Calculated properties

r²SCAN predicts that CaO3 in Aea2 (+0.5% biaxial strain in the (001) plane) has a lattice constant a of 5.685 Å, a lattice constant b of 6.110 Å, a lattice constant c of 5.579 Å, a density of 3.019 g/cm³, a mean distance to the nearest neighbour of 1.678 Å and a shortest distance from Ca to its first shell of neighbours of 2.373 Å.
r²SCAN gives BeCu2Cl4 in I-42m a lattice constant a of 5.375 Å, a lattice constant c of 9.719 Å, a density of 3.287 g/cm³, a mean distance to the nearest neighbour of 2.114 Å and a mean distance from Cl to its 3 nearest neighbours of 2.222 Å.
PBEsol predicts that SnTiGe2Te2 in P4mm has a lattice constant a of 3.835 Å, a lattice constant c of 8.921 Å, a density of 7.175 g/cm³, a mean distance to the nearest neighbour of 2.856 Å, a shortest distance from Sn to its first shell of neighbours of 3.011 Å and a longest distance from Sn to its first shell of neighbours of 3.112 Å.
r²SCAN predicts that Ta8MnMo in P-1 (at 2.5 GPa) has a lattice constant a of 5.396 Å, a lattice constant b of 5.402 Å, a lattice constant c of 6.327 Å, a density of 15.75 g/cm³, a mean distance to the nearest neighbour of 2.706 Å and a shortest distance from Mn to its first shell of neighbours of 2.703 Å.
HSE06 gives Rb2VF4 in I4/mmm (-1% biaxial strain in the (001) plane) a lattice constant a of 4.147 Å, a lattice constant c of 14.03 Å, a density of 4.100 g/cm³, a mean distance to the nearest neighbour of 2.302 Å, a shortest distance from V to its first shell of neighbours of 2.073 Å and a longest distance from V to its first shell of neighbours of 2.098 Å.
r²SCAN gives TiMo in Cmme a lattice constant a of 3.143 Å, a lattice constant b of 4.627 Å, a lattice constant c of 8.945 Å, a density of 7.344 g/cm³ and a mean distance to the nearest neighbour of 2.667 Å.
r2SCAN+D3(BJ) gives alpha-PtO2 in P6_3mc (-1% biaxial strain in the (0001) plane) a lattice constant a of 3.097 Å, a lattice constant c of 8.412 Å, a density of 10.79 g/cm³, a mean distance to the nearest neighbour of 2.028 Å, a shortest distance from Pt to its first shell of neighbours of 2.027 Å and a longest distance from Pt to its first shell of neighbours of 2.028 Å. In experiments on unstrained PtO2 (CdI2-type II, doubled c, P63mc), a = 3.1, c = 8.32 Å (X-ray powder diffraction). In experiments on unstrained PtO2 (phase not stated), the density is 10200 kg/m³ (298 K).
HSE06 gives Sr2PtH4 in I4/mmm a lattice constant a of 3.837 Å, a lattice constant c of 14.05 Å, a density of 6.013 g/cm³, a mean distance to the nearest neighbour of 2.091 Å, a shortest distance from Sr to its first shell of neighbours of 2.421 Å and a longest distance from Sr to its first shell of neighbours of 2.740 Å.